DFT results

1. ordered SrTe2.5Se0.5 (space group Cmm2): HSE06 hybrid DFT strong-absorption onset (α = 10 μm⁻¹) 2.145 eV, 589 nm reflectivity 35.48 %, refractive index at 589 nm 3.894, extinction coefficient at 589 nm 0.433, refractive index at 193 nm 1.680, extinction coefficient at 193 nm 1.900
2. CaMgSn2P4O16 (space group C2/m): r²SCAN0 strong-absorption onset (α = 10 μm⁻¹) 7.801 eV, 589 nm reflectivity 5.317 %, refractive index at 589 nm 1.599, extinction coefficient at 589 nm 0.000, refractive index at 193 nm 1.744, extinction coefficient at 193 nm 0.001
3. tin(II) selenide (space group P21/m): mBEEF strong-absorption onset (α = 10 μm⁻¹) 1.074 eV, 589 nm reflectivity 57.15 %, refractive index at 589 nm 4.649, extinction coefficient at 589 nm 3.388, refractive index at 193 nm 0.814, extinction coefficient at 193 nm 1.929; vs measured: SnSe (Pnma): refractive index = 3.8 (at 589 nm)
4. cadmium monoxide (space group Fm-3m): r²SCAN+D4 strong-absorption onset (α = 10 μm⁻¹) 2.304 eV, 589 nm reflectivity 19.79 %, refractive index at 589 nm 2.535, extinction coefficient at 589 nm 0.380, refractive index at 193 nm 1.984, extinction coefficient at 193 nm 0.678; vs measured: refractive index = 2.49 (at 670.8 nm, 298 K)